When a (001)-oriented cubic ScN surface (film thickness 9.0 Å) is calculated with HSE06, the calculated minimum direct band gap is 1.075 eV. In the lab, bulk ScN (rock-salt, Fm-3m) shows a smallest direct gap of 2.1 eV.

We ran PBE on orthorhombic W<sub>2</sub>MoO<sub>9</sub> (Cmmm, orthorhombic) and found that its volume is 15 Å³/atom.

When hexagonal ordered MoS<sub>1.5</sub>Se<sub>0.5</sub> (P-6m2, hexagonal) is calculated with rev-vdW-DF2, the unit-cell parameter a is 3.199 Å and the c lattice constant is 25.00 Å.

When monoclinic MoSeTe (Pm, monoclinic) is calculated with r²SCAN+D3(BJ), the unit-cell parameter a is 6.138 Å, the b-axis length is 3.381 Å and the c lattice constant is 13.49 Å.

When a (010)-oriented orthorhombic ordered Sn<sub>0.25</sub>Si<sub>0.75</sub> surface (Fmm2, orthorhombic) (d<sub>slab</sub> = 9.6 Å, hydrogen termination) is calculated with PBEsol, the IP is 4.5 eV.

When trigonal Ir<sub>2</sub>AlSi<sub>2</sub> (P-3m1, trigonal) is calculated with PBE, the calculated band-gap energy is 0.0 eV.

When a neutral O vacancy (next to 2 Ta) in Ba2FeTaO6 (P4/mmm) (30-atom cell, from the pure elements) is calculated with PBE (remark: not the ground state), the formation enthalpy is 3.9 eV.

We ran optB86b-vdW on a Sb substitutional on As (SbAs) in trigonal SrInAl<sub>2</sub>As (P3m1, trigonal) (1 of 6 replaced) (remark: doubtful: it includes the strain energy of another functional's geometry) and found that its substitution energy E<sub>sub</sub> is 0.4 eV.

We ran PET-OMAD-S (machine-learned potential) on a (001)-oriented orthorhombic AgAs<sub>2</sub> surface (Pnnm, orthorhombic) (film thickness 11.3 Å) and found that its surface energy per unit area is 0.6 J/m^2.

When the (10-10) surface of TaNbC2 (P-3m1) (10.8 Å film) is calculated with r²SCAN+SOC, the WF is 4.6 eV.

We ran PBEsol on a (100)-oriented tetragonal CaCo<sub>2</sub>P<sub>2</sub> surface (I4/mmm, tetragonal) (film thickness 7.6 Å) and found that its calculated band-gap energy is 0.0 eV.

We ran LDA on a neutral O interstitial in MoSi2-type Hf2Cu (I4/mmm) (27-atom cell) and found that its largest atomic shift in the host crystal is 0.320 Å.

When monoclinic TiVGe<sub>2</sub>Si<sub>2</sub> (C2, monoclinic) is calculated with LDA (remark: doubtful: it includes the strain energy of another functional's geometry), the E<sub>f</sub> is -0.5 eV/atom.

When a (110)-oriented rocksalt NaCl surface (Fm-3m, cubic) (film thickness 10.0 Å) is calculated with PBE+D3 (remark: doubtful: it includes the strain energy of another functional's geometry), the surface energy per unit area is 0.5 J/m^2. When NaCl (Fm-3m) is measured, the surface energy is 0.3 J/m² (single crystal).

We ran PBE on a (001)-oriented rocksalt AgBr surface (Fm-3m, cubic) (film thickness 11.7 Å) and found that its calculated band-gap energy is 0.9 eV. Experiment gives bulk AgBr (NaCl structure, Fm-3m) a band gap of 2.6 eV (298 K).

We ran SevenNet-l3i5 (machine-learned potential) on CoNiGeSi (P21) and found that its E<sub>f</sub> is -0.4 eV/atom.

We ran optB88-vdW on the (001) surface of TiMoN2O2 (C2/m) (12.6 Å film) and found that its CBM depth below vacuum is 5.2 eV.

When the (100) surface of SrCdSbF (P4/nmm) (6.6 Å film) is calculated with PBE+D3(BJ), the IP is 3.1 eV.

When rhombohedral Ag<sub>2</sub>In (R-3m, rhombohedral) is calculated with PBE, the D(E) averaged from about 0.2 eV below to about 0.2 eV above E<sub>F</sub> is 0.331 states/eV per atom and the Fermi-surface average of v<sub>F</sub> is 11.03 10⁵ m/s.

When a neutral Zn vacancy (VZn) in β1-NiZn (supercell size: 32 atoms) is calculated with PBEsol, the average outward relaxation of the first-neighbor shell around the defect is -0.039 Å and the largest atomic shift in the host crystal is 0.057 Å.

When an As substitutional on Se (AsSe) in antifluorite Li<sub>2</sub>Se (Fm-3m, cubic) (1 of 16 replaced) is calculated with revPBE, the net magnetic moment of the simulation cell (spin only) is 1.001 μB and the largest on-site spin moment is 0.220 μB.

When monoclinic ordered AlP<sub>0.25</sub>As<sub>0.5</sub>Sb<sub>0.25</sub> (Cm, monoclinic) is calculated with PBE, the calculated band-gap energy is 0.9 eV.

We ran PBE+D3 on GaAlAs2 (P3m1) (remark: doubtful: it includes the strain energy of another functional's geometry) and found that its E<sub>f</sub> is -0.4 eV/atom.

We ran r²SCAN on cubic CuAuAgSn (F-43m, cubic) and found that its D(E) averaged from about 0.4 eV below to about 0.4 eV above E<sub>F</sub> is 0.233 states/eV per atom and its mixing energy relative to Cu<sub>2</sub>AgSn and Au<sub>2</sub>AgSn in the Fm-3m structure is 34.06 meV/atom.

We ran r²SCAN on Ti substituting for V in LuVS4 (I41/amd) (1 in 6) and found that its calculated largest energy gap near the Fermi level is 0.865 eV and its calculated HOMO-LUMO gap is 0.000 eV.

We ran LDA on beta-SbO<sub>2</sub> and found that its E<sub>f</sub> is -1.5 eV/atom. Experiment gives Sb2O4 (phase not stated) a formation enthalpy of -908 kJ/mol (298 K).

We ran EAM (force field) on Co4CuAg3 (P-6m2) and found that its compression modulus is 141 GPa.

We ran r²SCAN+D3(BJ) on a sheet of Hf2Sn2S3Se5 (Cm) (2 layers) (remark: doubtful) and found that its IP is 6.3 eV.

We ran PW91 on a (100)-oriented orthorhombic TiMn<sub>2</sub>Sn surface (Ama2, orthorhombic) (film thickness 6.6 Å) (remark: doubtful) and found that its magnetic moment per atom is 0.9 μB per atom.

We ran r²SCAN+rVV10 on a neutral O vacancy in rhombohedral BiFeO3 (R3c) (40-atom cell, from the pure elements) (remark: doubtful: it includes the strain energy of another functional's geometry) and found that its formation enthalpy is 4.1 eV.

We ran r²SCAN on Hf3Ti2N5 (C2/m) and found that its D(E) averaged from about 0.4 eV below to about 0.4 eV above E<sub>F</sub> is 0.380 states/eV per atom.

When a neutral S interstitial in GdS (Fm-3m) (32-atom cell, Gd-rich) is calculated with PBEsol (remark: not the ground state), the formation enthalpy is 6.1 eV.